Computed values

| Compound | Space group | Case | Theory | Remark | ΔH_f [eV per atom] |
|---|---|---|---|---|---|
| HfVSe3Te | Cm | - | rVV10 | - | -0.79 |
| SiSbSe3 | No. 148 | - | rVV10 | - | -0.32 |
| BaPdIn | C2/m | - | r2SCAN+SOC | doubtful: it includes the strain energy of another functional's geometry | -0.69 |
| MgHgPb2S2Se2 | No. 10 | - | DFT-PBEsol | - | -0.58 |
| Heusler YCu2In | No. 225 | - | hybrid DFT (HSE06) | doubtful: it includes the strain energy of another functional's geometry | -0.42 |
| MnFe11Ir4 | No. 221 | - | MACE-MPA-0 (machine-learned potential) | - | 0.01 |
| W3MoS4Te4 | Cm | sheet, 1 layer | hybrid DFT (HSE06) | doubtful: it includes the strain energy of another functional's geometry | -0.53 |
| Rb2P2MnS6 | P21/c | - | DFT-PBEsol | - | -0.73 |
| Cd2ZnS3 | No. 9 | - | DFT-PBEsol | - | -0.68 |
| Sc8C2O | No. 12 | - | hybrid DFT (HSE06) | doubtful: it includes the strain energy of another functional's geometry | -0.84 |
| CsAg2Cl3 | Cmcm | - | DFT (r2SCAN) | - | -1.16 |
| AuTlBr4 | No. 12 | - | DFT (LDA) | doubtful: it includes the strain energy of another functional's geometry | -0.61 |
| Ir2Co8NiPt | No. 5 | - | MACE-MPA-0 (machine-learned potential) | - | 0.03 |
| HfZrTi2S8 | No. 10 | - | r2SCAN+D3(BJ) | - | -1.71 |
| Pd2Co2Ni2Si3 | No. 38 | - | SOGGA | - | -0.61 |
| Cu2GaBS4 | No. 40 | - | DFT (r2SCAN) | - | -0.53 |